Computed values

Crystal & System & Method & Remark & Result \\
\hline
Ag cluster with 3 atoms on Ru(0001) & lowest-energy structure lying parallel to the surface & r²SCAN+rVV10 & the program warned about an electronic state & shortest Ag-Ag distance within the cluster 2.84 Å; shortest distance to a surface Ru atom 2.73 Å; net Bader charge on the cluster 0.03 e; net Hirshfeld spin moment on the cluster 0.0 μB; adhesion energy against the free cluster frozen in this shape (positive if bound) 6.74 eV \\
Ag_6/ML-WSe$_{2}$ (ML = monolayer) & lowest in energy among the heaped or upright isomers & r²SCAN+rVV10 & - & shortest Ag-Ag distance within the cluster 2.69 Å; shortest distance to a surface Se atom 2.73 Å; net Bader charge on the cluster 0.25 e; net Hirshfeld spin moment on the cluster 0.0 μB; adhesion energy against the free cluster frozen in this shape (positive if bound) 2.25 eV \\
4-atom silver cluster on the bare (001) face of β-Mo$_{2}$N & lowest-energy structure lying parallel to the surface & DFT (PBEsol) & - & shortest Ag-Ag distance within the cluster 2.80 Å; shortest distance to a surface N atom 2.37 Å; net Bader charge on the cluster -0.90 e; net Hirshfeld spin moment on the cluster 0.0 μB; adhesion energy against the free cluster frozen in this shape (positive if bound) 7.96 eV \\
a 3-atom Ag cluster on bare Ge(100), with buckled dimers (p(2×2)) & lowest flat-lying form & r²SCAN+rVV10 & may include a change of the surface itself & shortest Ag-Ag distance within the cluster 2.74 Å; shortest distance to a surface Ge atom 2.56 Å; net Bader charge on the cluster 0.18 e; net Hirshfeld spin moment on the cluster 0.0 μB; adhesion energy against the free cluster frozen in this shape (positive if bound) 5.00 eV \\
6-atom Ag cluster on H-passivated Si(111) with one H per surface Si atom & lowest-energy structure lying parallel to the surface & r²SCAN+rVV10 & - & shortest Ag-Ag distance within the cluster 2.69 Å; shortest distance to a surface H atom 1.98 Å; net Bader charge on the cluster 0.10 e; net Hirshfeld spin moment on the cluster 0.0 μB; adhesion energy against the free cluster frozen in this shape (positive if bound) 1.66 eV \\
a 5-atom Ag cluster on α-cristobalite SiO2(101) with 4.9 F per nm² & lowest flat-lying form & r²SCAN+rVV10 & the program warned about an electronic state & shortest Ag-Ag distance within the cluster 2.67 Å; shortest distance to a surface F atom 2.77 Å; net Bader charge on the cluster 0.15 e; net Hirshfeld spin moment on the cluster 0.7 μB; adhesion energy against the free cluster frozen in this shape (positive if bound) 0.75 eV \\
Ag_2 on 2D hexagonal BN (monolayer) & lowest-energy structure lying parallel to the surface & r²SCAN+rVV10 & - & shortest Ag-Ag distance within the cluster 2.54 Å; shortest distance to a surface B atom 2.79 Å; net Bader charge on the cluster 0.02 e; net Hirshfeld spin moment on the cluster 0.0 μB; adhesion energy against the free cluster frozen in this shape (positive if bound) 0.46 eV \\
clean distorted cubic TaN(100) surface with an adsorbed Ag_2 cluster & lowest in energy among the heaped or upright isomers & DFT (PBEsol) & a soft, vacancy-free slab, unlike the real crystal & shortest Ag-Ag distance within the cluster 2.53 Å; shortest distance to a surface N atom 2.16 Å; net Bader charge on the cluster -0.23 e; net Hirshfeld spin moment on the cluster 0.0 μB; adhesion energy against the free cluster frozen in this shape (positive if bound) 1.42 eV \\